First-principles data

* lithium beryllium indium fluoride (Li3Be2In2F13) in P312: DFT (r2SCAN) ΔE_f -3.1 eV/atom